We ran optB88-vdW//r2SCAN+rVV10 on the reaction [CH3O]* + Ru(tmm)(CO)3 → [CH3O]Ru(tmm)(CO)2* + CO (Ru(tmm)(CO)3 = tricarbonyl(trimethylenemethane)ruthenium) at a full inhibitor layer of trimethoxy(propyl)silane (bound by Si(nPr)(OMe)3 → SiC5H13O2* + CH3O*; 1.7 per nm²) on TiN(100) (clean surface) (surface cell area 1.78 nm²) (remark: not checked against measurements; from a constrained structure, not a true saddle; the constraint may raise the top) and found that its transition-state energy relative to the separated reactants is 1.74 eV.

We ran r2SCAN+rVV10 on polar orthorhombic (Pca21) Hf₀.₅Zr₀.₅O₂ with Er on 12.5% of the cation sites and compensating vacancies on 3.12% of the O sites (fully relaxed, single Hf₁₄Zr₁₄Er₄O₆₂ SQS) and found that its tr(ε^S)/3 (static, relative) is 24.1, its ε11^S (static, a = long axis) is 20.3, its static relative permittivity εr along the b axis at constant strain is 24.0 and its ε33^S (static, polar axis c) is 28.0.

We ran scalar-relativistic CCSD(T) on an isolated pair of neutral Ru and Ag atoms (lowest electronic state found, relative to the separate atoms) (remark: not checked against measurements) and found that its pair potential V(r) at r = 1.6 Å is 14.98 eV, its pair potential V(r) at r = 1.8 Å is 5.616 eV, its pair potential V(r) at r = 2 Å is 1.208 eV, its pair potential V(r) at r = 2.2 Å is -0.689 eV and its pair potential V(r) at r = 2.4 Å is -1.395 eV.

When the reaction SiCl2(g) + H* → SiHCl2* (insertion in a surface bond) at a surface Si atom at a step's edge on hydrogen-terminated Si(001)-2×1 surface with SB steps in the non-rebonded configuration (4.73 nm² supercell) is calculated with rev-vdW-DF2//r2SCAN+rVV10 (remark: not checked against measurements), the adsorption energy of the reactant before it reacts (negative values mean binding) is -0.48 eV and the reaction energy from separated reactants to product is -1.44 eV.

When the reaction Ru(EtCp)2 → C14H17Ru* + H* (by C-H scission; Ru(EtCp)2 = bis(ethylcyclopentadienyl)ruthenium) at a full inhibitor layer of hexamethyldisilazane (bound by SiMe3(NHSiMe3) → Si2C6H18N* + ½ H2; 1.9 per nm²), less one molecule per cell, on bare Ru(0001) (1.57 nm² cell) is calculated with r2SCAN+rVV10 (remark: other bonds change too), the QTAIM charge of the reacting Ru atom at the transition state is 0.08 e, the QTAIM charge of the reacting C atom at the transition state is -0.34 e and the QTAIM charge of the reacting H atom at the transition state is -0.04 e.

We ran optB88-vdW//rev-vdW-DF2 on the reaction Ta(NH2)Br2* → Ta(HBr)(NH)Br* on N-terminated ε-TaN(10-11) (remark: the same calculation in rev-vdW-DF2 missed its lab check; only an estimate, as no saddle converged; the top lies below the separated reactants or products) and found that its activation barrier relative to the adsorbed reactant is 1.54 eV.

We ran ωB97M-V/SMD//B3LYP-D4 on the fourth intermediate in the aqueous cleavage of the Si-N bond of Si(NHSiH3)2(NH2)-NH2 (a cluster model of silicon nitride) by water (helped by H2PO4⁻) (3 further explicit waters, etchant at 1 mol/L, associative path; at this point: adduct) and found that its Wiberg bond index of the Si–N bond to the leaving group is 0.40, its IAO partial charge of the central Si is 1.70 e and its IAO partial charge of the leaving nitrogen atom is -0.74 e.

When an N atom (bonded to 2 C and Hf; one of 2 alike) of intact adsorbed Hf(NMe2)4 on Mo(110), with half a layer of O in threefold hollows (2×1) (coverage 0.89 per nm²) is calculated with RPBE ΔSCF on r2SCAN+rVV10 geometries (remark: its lab check passed, but had no case like this; partly dissociated, with a bond stretched by over 18%; at best metastable, as a reacted form is lower; the hole is probably overscreened in this small cell), the N 1s core-level binding energy relative to EF (calibrated against one experimental peak) is 398.00 eV.